Relaxed structures from a DFT study of interstitial H near the interface of HfO2/SiO2 on Si0.75Ge0.25(001) strained to Si

They can include metastable forms and reference structures, such as a clean host or a free molecule. Learned potentials proposed many of the starting structures, and made any amorphous part.

A periodic cell (Ge44H9Hf66O260Si200, net moment 1 μB), relaxed in HSE06:
579
Lattice="10.8885 10.8885 0 -10.8885 10.8885 0 1.0626 -0.3853 38.1647" pbc="T T T"
O -2.592 8.133 0.145
O 2.852 13.623 0.095
O -8.051 13.656 0.101
Si -1.435 9.271 0.217
Si 4.045 14.728 0.236
Si -6.855 14.76 0.234
O -2.541 18.991 0.151
Si -1.399 20.145 0.215
Si 1.594 1.746 0.339
Si 1.964 7.124 0.324
Si -6.822 9.388 0.293
Si 1.608 12.605 0.333
Si 2.004 17.943 0.299
Si -3.695 6.978 0.412
Si -3.629 17.821 0.434
Si -1.763 3.563 0.502
Si -3.403 12.687 0.506
Si 7.492 12.68 0.503
Si -1.738 14.424 0.502
Si 0.2 8.14 1.536
Si 0.258 19.022 1.516
Si 3.043 5.528 1.627
Ge -5.31 8.177 1.645
Ge 5.597 8.167 1.571
Ge -8.063 10.945 1.554
Ge 2.774 10.93 1.611
Si 8.511 10.929 1.637
Si 5.667 13.644 1.628
Si -5.221 13.674 1.622
Si 3.062 16.378 1.642
Ge -2.603 5.379 1.747
Si -2.399 10.934 1.652
Ge 0.056 2.756 1.769
Ge 0.075 13.617 1.776
Ge -2.54 16.238 1.764
Ge 6.988 9.616 2.94
Si 4.28 12.244 2.943
Si -6.597 12.265 2.941
Ge 1.541 4.224 2.993
Si -1.104 6.775 2.976
Si -9.37 9.524 2.98
Si 1.48 9.507 3.002
Ge -3.887 9.609 2.987
Ge 1.55 15.09 3.003
Si -1.063 17.67 2.971
Si -3.992 4.083 3.144
Si -6.564 6.793 3.113
Si 4.327 6.822 3.076
Si -3.977 14.981 3.145
Si -1.129 1.288 3.175
Si -1.132 12.169 3.183
Ge -7.966 13.629 4.349
Ge -2.505 19.043 4.324
Si -2.552 2.709 4.426
Si 0.184 5.503 4.445
Si -7.983 8.196 4.374
Ge -2.501 8.152 4.361
Si 2.902 8.195 4.368
Si -5.29 10.932 4.384
Si 5.6 10.923 4.375
Si -2.552 13.597 4.431
Ge 2.925 13.618 4.366
Si 0.198 16.386 4.449
Si -5.252 5.467 4.523
Si 5.637 5.49 4.498
Si -10.638 10.842 4.473
Si 0.235 10.838 4.497
Si 6.966 12.249 5.747
Si 1.58 1.37 5.799
Si -1.169 4.09 5.782
Si 4.25 4.114 5.769
Si -3.863 6.824 5.831
Si 1.558 6.849 5.751
Si 7.031 6.832 5.815
Si -6.615 9.547 5.771
Si -1.168 9.512 5.789
Si 4.272 9.544 5.766
Si 9.725 9.513 5.758
Si -3.922 12.254 5.756
Si 1.577 12.252 5.808
Si -1.166 14.979 5.782
Si 4.248 14.992 5.793
Si 1.563 17.738 5.756
Ge -2.551 10.887 7.145
Ge 8.347 10.885 7.13
Ge -5.288 13.614 7.137
Ge 5.605 13.6 7.144
Si 0.199 2.73 7.159
Si -2.492 5.467 7.175
Ge 2.895 5.477 7.157
Ge 0.174 8.144 7.173
Si -5.244 8.194 7.169
Si 5.647 8.193 7.161
Si -7.936 10.931 7.165
Si 2.955 10.926 7.168
Si 0.199 13.618 7.163
Si -2.493 16.36 7.168
Ge 2.896 16.368 7.168
Ge 0.166 19.035 7.162
Si -1.162 1.365 8.517
Ge -3.903 4.115 8.543
Si 1.531 4.103 8.545
Si -6.581 6.817 8.544
Si 4.309 6.815 8.534
Ge -9.336 9.568 8.537
Ge 1.558 9.566 8.545
Si -1.163 12.255 8.522
Ge -3.903 15.01 8.539
Si 1.53 14.992 8.549
Si -1.174 6.794 8.597
Si -3.897 9.533 8.566
Si 6.997 9.534 8.556
Si -6.607 12.262 8.579
Si 4.283 12.255 8.585
Si -1.177 17.685 8.593
Si 2.935 2.792 9.897
Si 0.197 5.443 9.949
Si -5.271 5.467 9.945
Si 5.617 5.47 9.942
Si -2.539 8.181 9.94
Si 8.349 8.182 9.937
Si -5.213 10.918 9.933
Si 0.134 10.891 9.91
Si 5.681 10.913 9.932
Si 11.021 10.891 9.908
Ge -2.541 13.586 9.947
Ge 8.351 13.581 9.948
Si 2.936 13.679 9.898
Si 0.194 16.335 9.948
Ge -7.938 8.174 9.951
Ge 2.956 8.17 9.951
Si 1.54 1.393 11.123
Si 1.541 12.282 11.125
Si -1.195 4.109 11.28
Si -3.916 6.828 11.278
Si 1.552 6.804 11.324
Si 6.971 6.83 11.276
Si -1.206 9.543 11.347
Si 9.682 9.543 11.345
Si -6.528 9.558 11.283
Si 4.366 9.554 11.283
Si -1.197 15 11.28
Si 1.55 17.694 11.324
Si 4.295 4.112 11.351
Si -3.899 12.23 11.394
Si 6.991 12.227 11.395
Si 4.295 15 11.353
Ge 0.16 2.654 12.541
Ge -7.945 10.992 12.501
Ge 2.946 10.99 12.499
Ge 0.159 13.543 12.54
Ge -2.57 5.473 12.683
Si 2.967 5.534 12.702
Ge -5.214 8.188 12.744
Si 0.195 8.178 12.674
Ge 5.677 8.187 12.747
Ge -2.572 16.363 12.682
Si 2.966 16.423 12.701
Si 0.193 19.067 12.675
Si -2.563 10.861 12.796
Si 8.326 10.86 12.797
Si -5.242 13.62 12.757
Si 5.648 13.619 12.757
Ge 1.554 4.072 13.879
Si -9.258 9.59 13.867
Si 1.633 9.589 13.865
Ge 1.553 14.961 13.878
Si -1.161 6.847 14.065
Si -6.615 12.219 14.065
Si -1.131 12.201 14.058
Si 4.273 12.218 14.064
Si 9.759 12.201 14.059
Si -3.919 14.991 14.148
Si 6.971 14.99 14.149
Si -1.163 17.736 14.066
Si -6.663 6.913 14.182
Si 4.226 6.912 14.183
Ge -3.863 9.518 14.344
Ge 7.026 9.517 14.346
Si 2.627 2.498 15.227
Si 0.008 5.207 15.218
Si 2.626 13.386 15.226
Si 0.007 16.095 15.217
Si 0.538 0.173 15.292
Si -2.194 2.964 15.309
Si -7.643 8.771 15.341
Si 3.246 8.771 15.341
Si 0.538 11.061 15.29
Si -2.196 13.853 15.308
Si -5.055 5.755 15.445
Si 5.834 5.756 15.446
Si -5.845 10.42 15.382
Si 5.044 10.42 15.383
Si -2.645 7.824 15.626
Si 8.244 7.824 15.628
O 1.552 1.376 15.728
O 1.551 12.264 15.726
O -1.093 4.099 15.776
O -1.094 14.987 15.775
O -3.832 6.743 15.884
O 7.056 6.743 15.887
H 0.766 5.815 16.33
H 0.765 16.702 16.33
O 3.052 3.29 16.576
O -2.735 13.088 16.648
O 8.155 13.087 16.648
O 3.051 14.178 16.575
O 0.298 10.243 16.695
O 0.298 21.132 16.698
O 2.47 8.651 16.814
H -5.604 10.847 16.79
H 5.283 10.847 16.791
O 2.47 19.541 16.814
O 5.121 5.391 16.866
O 5.122 16.279 16.865
O -1.995 8.063 17.12
O -1.994 18.952 17.121
Si 1.273 9.364 17.668
Si 1.273 20.252 17.669
Si 2.582 3.377 18.118
Si 2.582 14.266 18.117
O -4.425 14.422 18.064
O 6.464 14.421 18.063
O 1.063 3.98 18.231
O -0.85 5.912 18.169
Si -3.034 13.6 18.151
Si 7.855 13.599 18.151
O 1.064 14.868 18.231
O -0.849 16.8 18.169
Si 5.309 4.641 18.274
Si 5.31 15.529 18.273
Si -1.101 7.499 18.359
O 0.328 8.253 18.366
Si -1.1 18.387 18.36
O 0.329 19.141 18.367
O -1.67 3.472 18.63
O -1.67 14.36 18.63
O -8.226 12.792 18.747
O 2.662 12.793 18.747
O 3.819 4.213 18.781
Si -0.392 4.486 18.805
O -8.931 10.264 18.826
O 1.957 10.265 18.824
O 3.82 15.101 18.78
Si -0.392 15.374 18.804
O -3.419 12.378 19.111
O 7.47 12.377 19.111
O -4.95 5.564 19.447
O 5.937 5.564 19.448
Si -8.836 11.64 19.678
Si 2.052 11.639 19.677
O -1.872 7.747 19.791
O -1.871 18.635 19.792
O 0.548 1.253 20.047
O 0.548 12.141 20.047
O -4.233 10.072 20.131
O 6.657 10.071 20.132
O -0.18 4.709 20.378
Si -3.366 11.431 20.405
Si 7.523 11.431 20.405
O -0.181 15.597 20.377
O -1.775 11.135 20.614
O 9.113 11.136 20.615
Si -4.516 5.183 20.962
O -7.975 11.462 21.025
O 2.913 11.46 21.024
Si -4.517 16.071 20.963
Si -0.509 1.021 21.218
O -3.076 4.528 21.246
Si -0.51 11.909 21.218
O -3.077 15.417 21.245
Si -1.698 7.982 21.387
Si -1.698 18.869 21.388
Hf -4.899 8.792 21.455
Hf 5.989 8.791 21.454
O -5.623 15.049 21.595
O 5.266 15.05 21.595
O -4.521 6.655 21.663
O 6.366 6.654 21.664
O 3.238 5.759 21.834
O -0.538 8.938 21.781
O -3.833 12.097 21.79
O 7.055 12.098 21.79
O 3.237 16.648 21.832
O -0.54 19.828 21.783
Hf -1.187 4.455 21.988
O -6.742 8.226 22.041
O 4.147 8.226 22.046
Hf -1.188 15.343 21.988
O -0.864 2.405 22.06
O -0.865 13.293 22.059
O -1.581 6.567 22.23
O -3.045 8.552 22.2
O 7.842 8.551 22.2
O -1.582 17.455 22.23
O 2.843 3.147 22.332
O 1.551 7.705 22.315
O 2.844 14.035 22.331
O 1.551 18.595 22.313
Si 3.876 4.369 22.357
Si 3.876 15.258 22.355
O 0.149 0.274 22.498
Si 3.01 7.188 22.536
O 0.147 11.161 22.498
Si 3.01 18.078 22.533
O -5.48 10.253 22.736
O 5.409 10.253 22.736
Hf -7.762 11.922 22.934
Hf 3.126 11.922 22.933
O 0.38 4.8 23.311
Hf 0.693 9.233 23.295
O 0.379 15.689 23.309
Hf 0.694 20.122 23.294
O -8.298 9.958 23.445
O 2.589 9.957 23.445
Hf -3.32 6.63 23.486
Hf -3.322 17.517 23.487
Hf -4.318 11.733 23.682
Hf 6.571 11.733 23.681
O -6.007 12.82 23.733
O 4.882 12.82 23.732
O 1.578 1.818 23.883
O 1.577 12.706 23.88
O 3.832 4.598 24.011
O -4.427 5.005 23.986
O 3.832 15.488 24.009
O -4.428 15.892 23.988
Hf -0.459 1.541 24.113
O -2.043 4.861 24.107
Hf -0.46 12.428 24.112
O -2.044 15.749 24.107
O 3.342 7.208 24.208
O -5.016 7.603 24.208
O 5.872 7.602 24.21
O -2.491 12.868 24.162
O 8.398 12.868 24.162
O 3.342 18.099 24.206
Hf 1.835 3.828 24.338
Hf -6.45 9.191 24.288
Hf 4.438 9.19 24.287
Hf 1.835 14.716 24.335
O 0.566 7.825 24.824
O 0.566 18.714 24.823
Hf -0.471 6.029 24.89
O -2.169 7.435 24.943
O -0.254 10.608 24.897
O 10.636 10.609 24.897
Hf -0.472 16.918 24.888
O -2.168 18.323 24.942
O -4.674 10.151 25.053
O 6.214 10.151 25.052
Hf 5.033 5.913 25.154
O -7.182 11.215 25.231
O 3.706 11.215 25.23
Hf -3.398 14.492 25.177
Hf 7.49 14.492 25.176
Hf 5.034 16.802 25.151
O 0.11 3.061 25.421
O 0.109 13.949 25.419
O 1.368 5.48 25.617
O 1.368 16.369 25.614
O -4.322 12.562 25.686
O 6.566 12.561 25.684
Hf -6.359 13.071 25.867
Hf 4.529 13.072 25.866
O 2.706 13.891 26.05
O 2.706 3.003 26.054
O -5.312 14.891 26.095
O 5.577 14.891 26.093
Hf 2.149 7.311 26.174
O -7.186 8.769 26.187
O 3.702 8.769 26.187
Hf 2.149 18.2 26.171
O -4.197 6.263 26.49
O 6.692 6.262 26.49
O 3.747 6.021 26.673
O -2.284 9.76 26.681
O 8.606 9.762 26.679
O 3.747 16.91 26.668
O -1.107 5.992 26.767
O -1.107 16.88 26.765
Hf -2.593 7.574 26.943
Hf 8.297 7.574 26.941
Hf -4.066 10.638 26.913
Hf 6.822 10.638 26.912
O 1.454 0.768 27.021
O 1.276 9.114 27.035
Hf -0.365 10.422 26.951
Hf 10.524 10.422 26.951
O 1.453 11.655 27.018
O 1.277 20.004 27.034
O -2.909 3.747 27.07
Hf -7.873 10.464 27.073
Hf 3.015 10.465 27.072
O -2.909 14.636 27.071
O -0.961 1.45 27.204
O -0.963 12.338 27.204
Hf 0.934 2.705 27.322
Hf 0.932 13.593 27.319
O -6.201 11.783 27.509
O 4.688 11.782 27.507
O -4.388 8.818 27.722
O 6.505 8.816 27.719
Hf -4.382 4.912 28.057
Hf -4.383 15.8 28.058
O 1.936 6.894 28.23
O -0.919 7.926 28.184
O 1.936 17.782 28.227
O -0.918 18.815 28.18
O -3.632 12.022 28.341
O 7.258 12.022 28.338
O -0.507 3.908 28.361
O -0.506 14.795 28.36
O 2.237 3.779 28.484
Hf -2.02 13.38 28.54
Hf 8.869 13.38 28.539
O 2.238 14.666 28.477
O -5.985 14.564 28.632
O 4.905 14.563 28.63
Hf 3.373 5.463 28.658
O -2.868 6.166 28.706
Hf 3.374 16.351 28.651
O -2.868 17.056 28.705
Hf -0.936 5.851 28.908
Hf -0.936 16.739 28.906
O -5.676 6.391 29.005
O 5.214 6.39 29.007
O -8.12 9.709 29.035
O 2.766 9.709 29.035
O -0.27 10.321 29.03
O 10.618 10.32 29.03
Hf 0.826 8.503 29.139
Hf 0.827 19.391 29.137
Hf -5.297 12.765 29.362
Hf 5.594 12.765 29.359
O 0.918 1.862 29.522
Hf 5.773 8.325 29.549
O 0.919 12.748 29.518
Hf -5.122 8.327 29.551
O -3.594 14.347 29.57
O 7.295 14.346 29.568
O -5.487 10.477 29.809
O 5.406 10.475 29.804
O -7.16 12.39 30.06
O 3.731 12.388 30.056
O 0.173 6.927 30.275
O 0.173 17.816 30.271
Hf 2.353 2.963 30.366
O 9.263 12.75 30.427
O -1.624 12.75 30.428
Hf 2.356 13.85 30.358
O 2.893 5.097 30.543
O -3.511 8.207 30.534
O 7.379 8.203 30.538
O 2.892 15.986 30.534
Hf -7.281 10.359 30.683
Hf 3.613 10.359 30.678
Hf 0.001 11.366 30.743
Hf 10.89 11.364 30.742
O -1.346 4.638 30.916
O -1.348 15.526 30.912
O 0.894 9.347 31.047
O 0.899 20.236 31.045
O -6.477 8.475 31.056
O 4.417 8.472 31.051
O -5.038 13.379 31.404
O 5.854 13.372 31.403
Hf -2.962 14.118 31.56
Hf 7.927 14.116 31.558
O 1.946 0.835 31.761
O 1.063 3.675 31.828
O 1.945 11.724 31.758
O 1.065 14.563 31.817
Si -0.306 4.483 32.13
Si -3.174 8.397 32.099
Si 7.717 8.396 32.103
Si -0.305 15.368 32.123
O 3.506 3.377 32.228
O -3.815 4.91 32.243
O 3.511 14.265 32.217
Hf 0.272 7.853 32.305
O -3.807 15.8 32.259
Hf 0.274 18.74 32.303
O 2.403 7.201 32.42
O -1.716 7.834 32.358
O -1.011 10.978 32.438
O 9.881 10.976 32.437
O 2.398 18.09 32.42
O -1.714 18.723 32.36
O -3.421 9.94 32.483
O 7.469 9.94 32.481
Hf 2.515 5.176 32.626
Hf 2.517 16.064 32.615
Si -6.06 13.478 32.674
Si 4.829 13.476 32.671
O 0.355 5.798 32.779
O 3.219 9.829 32.846
O -3.08 12.582 32.791
O 7.815 12.583 32.794
O 0.353 16.684 32.771
O -4.38 7.578 32.913
O 6.515 7.578 32.923
O -7.674 9.83 32.861
O -6.637 11.997 33.038
O 4.251 11.997 33.035
O 4.741 5.945 33.117
Hf -6.831 7.941 33.121
Hf 4.066 7.943 33.111
Si -2.479 11.125 33.086
Si 8.413 11.124 33.086
Si 2.745 11.348 33.144
Si -8.145 11.351 33.149
O 4.733 16.83 33.099
O -1.116 3.573 33.238
Si -4.508 5.929 33.249
O -1.11 14.446 33.225
Si 6.389 5.93 33.268
O -5.461 14.189 34.012
O 5.425 14.187 34.011
O 0.295 8.699 34.1
O 0.296 19.586 34.098
O 1.92 0.773 34.464
O 1.925 11.646 34.463
O 2.456 5.218 34.589
O 2.444 16.076 34.575
O -3.701 5.832 34.662
O -2.628 10.943 34.709
O 8.267 10.939 34.708
O -3.691 16.718 34.681
Si -0.905 3.417 34.896
Si -0.897 14.294 34.885
O 3.422 7.639 34.973
O 3.425 18.483 34.977
O 0.623 2.873 35.236
O 0.625 13.741 35.232
O -1.263 4.89 35.439
O -1.625 7.442 35.412
O -2.09 13.371 35.424
O 8.8 13.367 35.427
O -1.235 15.775 35.413
O -1.62 18.327 35.421
O 3.484 2.52 35.492
Si -0.134 8.123 35.535
O 3.486 13.396 35.492
Si -5.78 13.667 35.538
Si 5.109 13.658 35.536
Si -0.127 19.005 35.532
Si 1.955 1.941 35.596
Si -2.405 6.042 35.627
Si 2.456 6.474 35.6
Si 1.958 12.814 35.595
Si -2.382 16.916 35.635
Si 2.449 17.323 35.599
Si -3.084 12.115 35.719
Si 7.807 12.11 35.717
O -4.693 12.446 35.667
O 6.198 12.436 35.656
O 0.944 6.977 35.895
O 0.946 17.854 35.884
H 5.948 7.795 36.675
O -0.088 9.192 36.788
O 5.439 14.641 36.796
O -5.455 14.658 36.792
O -0.07 20.074 36.784
O 1.867 1.243 37.052
O 2.902 5.943 37.072
O -3.029 5.973 37.121
O 1.869 12.116 37.051
O 2.851 16.748 37.068
O -2.96 16.804 37.144
O 8.109 11.649 37.224
O -2.779 11.654 37.226
H -0.209 3.621 37.35
H -5.107 9.576 37.252
H -0.196 14.493 37.349
H 5.517 9.988 37.516
Si 5.43 8.546 37.846
O -6.87 7.905 37.984
O 3.876 8.094 38.118
